Simulation summary

Calculations on a Sb atom occupying a Ga lattice site (Sb_Ga) in beta-gallium oxide (minimum-energy configuration at every charge state) with DD-r²SCAN (remark: not checked against measurements) yield a relaxation volume ΔV_rel of the +2 charge state, Fermi energy at the valence band edge of 5.3 Å3, an Ω_rel for q = +2 with EF at the conduction-band minimum of 19.7 Å3, a linear strain dependence of the formation energy under in-plane biaxial tension on (001), defect charge +2, Fermi level pinned at the valence band edge of -63 meV/% and a dE_f/dε (uniaxial stress ∥ [100], tensile ε > 0, q = +2, EF = E_VBM) of 4 meV/%. Calculations on a Co atom occupying a Ni lattice site (Co_Ni) in Ni2Al3 (space group #164) with r2SCAN yield a point-defect relaxation volume from a 180-site supercell calculation of -0.5 Å3, a shortest defect–Al distance of 2.39 Å and a Bader net charge of the cobalt atom forming the defect of -3.29 e. Calculations on interstitial B (B_i) in zinc-blende gallium arsenide (ground-state configuration along the migration path) with PBEsol (remark: a rival form or path lies close; the same calculation in r2SCAN missed its lab check) yield a relaxation volume ΔV_rel of the -1 charge state, Fermi energy at the valence band edge of 10.2 Å3 and an Ω_rel for q = -1 with EF at the conduction-band minimum of -6.9 Å3. With r2SCAN, we obtain for the vacancy-F pair (v_O–F_O) in cubic scandium oxide (space group #206) (minimum-energy configuration at every charge state) (remark: not checked against measurements) a relaxation volume ΔV_rel of the +1 charge state, Fermi energy at the valence band edge of 1.3 Å3, an Ω_rel for q = +1 with EF at the conduction-band minimum of 2.6 Å3, a (dE_f/dε_∥)_min over orientations, (001) biaxial strain, tension positive, q = +1, EF = E_VBM of -28 meV/%, a max. slope of formation energy vs. (001) biaxial tensile strain across orientational variants of the defect, q = +1, EF = VBM of 3 meV/%, a strain sensitivity of the defect formation energy under [110] uniaxial tensile stress, signed minimum over orientations (q = +1, Fermi level at VBM) of -21 meV/% and a max ∂E_form/∂ε for [110] uniaxial stress, tension positive, maximum taken over orientations, charge state q = +1, εF = VBM of 5 meV/%. Calculations on interstitial Ag (Ag_i) in bixbyite indium oxide (ground-state configuration along the migration path) with PBEsol (remark: not checked against measurements) yield a relaxation volume ΔV_rel of the +1 charge state, Fermi energy at the valence band edge of 15.0 Å3 and an Ω_rel for q = +1 with EF at the conduction-band minimum of 20.3 Å3. With HSEsol, we obtain for a vacancy of Ca next to interstitial H in CaF2 (space group Fm-3m) (in its lowest form at each charge) (remark: not checked against measurements) a relaxation volume of the defect with charge 0 of 4.6 Å3. Calculations on a W atom occupying a Ga lattice site (W_Ga) in IGZO (space group #10) (ordered cation distribution, stable (not metastable) configuration for each charge state) with DD-r²SCAN (remark: not checked against measurements) yield a relaxation volume ΔV_rel of the +3 charge state, Fermi energy at the valence band edge of 15.9 Å3, an Ω_rel for q = +3 with EF at the conduction-band minimum of 26.9 Å3, a linear strain dependence of the formation energy under in-plane biaxial tension on (001), defect charge +3, Fermi level pinned at the valence band edge of 98 meV/% and a dE_f/dε (uniaxial stress ∥ [100], tensile ε > 0, q = +3, EF = E_VBM) of -3 meV/%. With HSE06, we obtain for the O-O pair (O_i–O_C) in 4H-silicon carbide (space group #186) (minimum-energy configuration at every charge state) (remark: not checked against measurements) a relaxation volume ΔV_rel of the +2 charge state, Fermi energy at the valence band edge of 8.6 Å3, an Ω_rel for q = +2 with EF at the conduction-band minimum of 9.3 Å3, a linear strain dependence of the formation energy under in-plane biaxial tension on (001), defect charge +2, Fermi level pinned at the valence band edge of -492 meV/%, a strain sensitivity of the defect formation energy under [100] uniaxial tensile stress, signed minimum over orientations (q = +2, Fermi level at VBM) of -292 meV/% and a max ∂E_form/∂ε for [100] uniaxial stress, tension positive, maximum taken over orientations, charge state q = +2, εF = VBM of 1 meV/%. Calculations on the vacancy-Si pair (v_O–Si_Al) in θ-alumina (space group #12) (minimum-energy configuration at every charge state) with HSE06 (remark: not checked against measurements) yield a relaxation volume ΔV_rel of the -1 charge state, Fermi energy at the valence band edge of 0.0 Å3, an Ω_rel for q = -1 with EF at the conduction-band minimum of -7.3 Å3, a linear strain dependence of the formation energy under in-plane biaxial tension on (001), defect charge -1, Fermi level pinned at the valence band edge of 3 meV/% and a dE_f/dε (uniaxial stress ∥ [100], tensile ε > 0, q = -1, EF = E_VBM) of -25 meV/%. With r2SCAN, we obtain for Li on Zn's site next to a vacancy of O in wurtzite ZnO (space group P63mc) (in its lowest form at each charge) (remark: not checked against measurements) a relaxation volume ΔV_rel of the -1 charge state, Fermi energy at the valence band edge of -11.3 Å3, an Ω_rel for q = -1 with EF at the conduction-band minimum of -13.0 Å3, a linear strain dependence of the formation energy under in-plane biaxial tension on (001), defect charge -1, Fermi level pinned at the valence band edge of 97 meV/%, a strain sensitivity of the defect formation energy under [100] uniaxial tensile stress, signed minimum over orientations (q = -1, Fermi level at VBM) of 13 meV/% and a max ∂E_form/∂ε for [100] uniaxial stress, tension positive, maximum taken over orientations, charge state q = -1, εF = VBM of 50 meV/%. With HSE06, we obtain for Ge on C's site next to O on C's site in C (space group Fd-3m) (in its lowest form at each charge) a relaxation volume ΔV_rel of the -1 charge state, Fermi energy at the valence band edge of 13.9 Å3, an Ω_rel for q = -1 with EF at the conduction-band minimum of 13.0 Å3, a (dE_f/dε_∥)_min over orientations, (001) biaxial strain, tension positive, q = -1, EF = E_VBM of -797 meV/%, a max. slope of formation energy vs. (001) biaxial tensile strain across orientational variants of the defect, q = -1, EF = VBM of -587 meV/%, a strain sensitivity of the defect formation energy under [110] uniaxial tensile stress, signed minimum over orientations (q = -1, Fermi level at VBM) of -585 meV/% and a max ∂E_form/∂ε for [110] uniaxial stress, tension positive, maximum taken over orientations, charge state q = -1, εF = VBM of -63 meV/%. With DD-r²SCAN, we obtain for the vacancy-B pair (v_N–B_Ga) in wurtzite gallium nitride (space group #186) (minimum-energy configuration at every charge state) (remark: not checked against measurements) a relaxation volume ΔV_rel of the +3 charge state, Fermi energy at the valence band edge of 0.6 Å3, an Ω_rel for q = +3 with EF at the conduction-band minimum of 18.7 Å3, a linear strain dependence of the formation energy under in-plane biaxial tension on (001), defect charge +3, Fermi level pinned at the valence band edge of -151 meV/%, a strain sensitivity of the defect formation energy under [100] uniaxial tensile stress, signed minimum over orientations (q = +3, Fermi level at VBM) of -81 meV/% and a max ∂E_form/∂ε for [100] uniaxial stress, tension positive, maximum taken over orientations, charge state q = +3, εF = VBM of 10 meV/%. With HSE06, we obtain for F on O's site in HfZrO4 (space group Pc) (an ordered alloy, in its lowest form at each charge) (remark: not checked against measurements) a relaxation volume of the defect with charge 0 of 2.9 Å3. Calculations on a Ru-vacancy complex (v_Al–Ru_Al) in fcc aluminum (ground-state configuration along the migration path) with r2SCAN (remark: a rival form or path lies close; the same calculation in PBEsol missed its lab check) yield a trace of the relaxation volume tensor of -12.0 Å3. Calculations on a W atom occupying a Hf lattice site (W_Hf) in o-hafnium oxide (space group #29) (minimum-energy configuration at every charge state) with DD-r²SCAN (remark: not checked against measurements) yield a relaxation volume of the defect with charge 0 of -2.2 Å3. With r2SCAN, we obtain for one fluorine atom captured by a single vacancy in molybdenum (space group #229) (F adjacent to 5 Mo) (remark: rough, from a coarse k-mesh) a trace of the relaxation volume tensor of -2.1 Å3. Calculations on a native Al interstitial (Al_i) in Al2Ti (space group #65) (Al-Al split interstitial at Al site, oriented near ⟨100⟩, cell with a < b) with r2SCAN yield a point-defect relaxation volume from a 96-site supercell calculation of 23.1 Å3. With PBEsol, we obtain for a substitutional Ge dopant (Ge_Co) in alpha-cobalt (remark: the same calculation in RPBE missed its lab check) a trace of the relaxation volume tensor of 1.8 Å3, a rate of change of formation energy with (001) in-plane biaxial tensile strain of -34 meV/% and a strain derivative of the defect formation energy under uniaxial tension along [100] of -10 meV/%. Calculations on interstitial Sb (Sb_i) in β-silicon nitride (space group #176) (ground-state configuration along the migration path) with r2SCAN (remark: not checked against measurements) yield a relaxation volume ΔV_rel of the +1 charge state, Fermi energy at the valence band edge of 8.0 Å3 and an Ω_rel for q = +1 with EF at the conduction-band minimum of 10.3 Å3. Calculations on interstitial H (H_i) in hafnon (hafnium silicate) (minimum-energy configuration at every charge state) with DD-r²SCAN (remark: not checked against measurements) yield a relaxation volume ΔV_rel of the -1 charge state, Fermi energy at the valence band edge of 2.7 Å3, an Ω_rel for q = -1 with EF at the conduction-band minimum of -1.2 Å3, a linear strain dependence of the formation energy under in-plane biaxial tension on (001), defect charge -1, Fermi level pinned at the valence band edge of 24 meV/%, a strain sensitivity of the defect formation energy under [100] uniaxial tensile stress, signed minimum over orientations (q = -1, Fermi level at VBM) of -13 meV/% and a max ∂E_form/∂ε for [100] uniaxial stress, tension positive, maximum taken over orientations, charge state q = -1, εF = VBM of 36 meV/%. With r2SCAN, we obtain for v_Al migration in copper dialuminide (space group #140) (diffusion of a constituent element) a defect-induced volume change upon relaxation, lowest-energy state of -3.7 Å3 and a relaxation volume at the saddle point of -1.0 Å3. With r2SCAN, we obtain for the O-O pair (O_N–O_N) in 2H-aluminum nitride (minimum-energy configuration at every charge state) (remark: not checked against measurements) a relaxation volume of the defect with charge 0 of 5.3 Å3, a dE_f/dε for biaxial strain in the (001) plane, tension positive, q = 0 of -120 meV/%, a dE_f/dε for uniaxial stress ∥ [100] (ε > 0 in tension, q = 0, min. over orientations) of -129 meV/% and a maximum ∂E_form/∂ε over orientations, uniaxial tension along [100] with lateral relaxation, charge state 0 of 32 meV/%. With RPBE, we obtain for W on Cu's site next to a vacancy of Cu in Cu (space group Fm-3m) (in the lowest form on its migration path) (remark: a rival form or path lies close; the same calculation in PBEsol missed its lab check) a trace of the relaxation volume tensor of 1.0 Å3. Calculations on a substitutional P dopant (P_Rh) in rhodium (space group #225) with RPBE (remark: the same calculation in PBEsol missed its lab check) yield a trace of the relaxation volume tensor of -1.9 Å3, a rate of change of formation energy with (111) in-plane biaxial tensile strain of 43 meV/% and a strain derivative of the defect formation energy under uniaxial tension along [100] of 12 meV/%.